| Crystal | Symmetry | System | Method | Remark | Result |
|---|---|---|---|---|---|
| C-type Sc2O3 | - | Al(Sc)–V(Sc) pair, charge 0, C1 symmetry, local vibrational mode: the 2nd highest of 2 found about its light atoms, mostly of atoms other than the defect's Al and O | r²SCAN | its lab check passed, but had no case like this; may lie within the host's longitudinal optical band | harmonic isotopic shift on replacing ¹⁶O with ¹⁸O at a site 1.81 Å from the defect's Al -10.1 1/cm |
| GaN | - | Li(Ga)–Mg(Ga) pair, charge -1, C1 but nearly Cs symmetry, local vibrational mode: the 2nd highest of 5, in a phonon gap | r²SCAN | its lab check passed, but had no case like this; a nearby empty level may soften the modes too much | harmonic frequency shift on replacing the defect's ⁷Li with ⁶Li 10.0 1/cm |
| 3C-SiC | F-43m | C on Si's site next to O on C's site, 3C polytype, charge +1, C3v symmetry, local vibrational mode: the highest of 2, mostly of atoms other than the defect's C and O, in a phonon gap | r²SCAN | its lab check passed, but had no case like this | change in harmonic wavenumber when the defect's carbon-12 atom is replaced by carbon-13 -1.3 1/cm |
| 2H-WS2 | P63/mmc, #194 | Ta(W)–H(i) pair, 2H polytype, at the measured lattice, charge 0, C2v symmetry, local vibrational mode: the 3rd highest of 4 | r²SCAN | - | H→D isotope shift of the defect's harmonic vibrational frequency -213.7 1/cm; ratio of harmonic wavenumbers before and after replacing the H atom in the defect with deuterium 1.381 |
| hexagonal GeO2 | - | N(O)–H(i) pair, charge 0, C1 symmetry, local vibrational mode: the highest of 3, mainly a stretch of N-H | r²SCAN | - | H→D isotope shift of the defect's harmonic vibrational frequency -920.9 1/cm; ratio of harmonic wavenumbers before and after replacing the H atom in the defect with deuterium 1.369; harmonic ¹⁴N → ¹⁵N isotope shift for the defect N atom -7.4 1/cm |
| GaAs | - | Mg(Ga)–N(As) pair, charge -1, C3v symmetry, local vibrational mode: the highest of 3, 2-fold degenerate | r²SCAN | - | harmonic ¹⁴N → ¹⁵N isotope shift for the defect N atom -15.4 1/cm |
| GaSb | - | Si(Sb)–V(Sb) pair, charge +2, Cs symmetry, local vibrational mode: the 3rd highest of 3, mainly a stretch of Ga-Si | r²SCAN | - | ²⁸Si→³⁰Si isotope shift of the harmonic frequency for the defect's Si atom -8.0 1/cm |
| Ge | - | C(Ge)–F(i) pair, at the measured lattice, charge +1, Cs symmetry, local vibrational mode: the highest of 4 | r²SCAN | - | change in harmonic wavenumber when the defect's carbon-12 atom is replaced by carbon-13 -20.1 1/cm |
| polar orthorhombic HfO2 | Pca21, #29 | Si(Hf)–V(Hf) pair, charge -4, C1 symmetry, local vibrational mode: the 2nd highest of 3, mainly a stretch of O-Si | r²SCAN | its lab check passed, but had no case like this | ²⁸Si→³⁰Si isotope shift of the harmonic frequency for the defect's Si atom -8.7 1/cm; harmonic isotopic shift on replacing ¹⁶O with ¹⁸O at a site 1.65 Å from the defect's Si -19.7 1/cm |
| GaP | - | Si(Ga)–Si(Ga) pair, charge 0, Cs symmetry, local vibrational mode: the 3rd highest of 6 | r²SCAN | the structure may be metastable in r2SCAN | harmonic frequency shift Δω of the defect with a ³⁰Si–³⁰Si pair relative to ²⁸Si–²⁸Si -9.0 1/cm |
| cubic BAs | F-43m, #216 | Si(As)–H(i) pair, charge 0, Cs symmetry, local vibrational mode: the 3rd highest of 9 | r²SCAN | - | ²⁸Si→³⁰Si isotope shift of the harmonic frequency for the defect's Si atom -5.2 1/cm |
| ZnSe | - | N(Se)–V(Se) pair, charge +1, Cs symmetry, local vibrational mode: the 3rd highest of 4, mainly a stretch of Zn-N | r²SCAN | the structure may be metastable in r2SCAN | harmonic ¹⁴N → ¹⁵N isotope shift for the defect N atom -15.4 1/cm |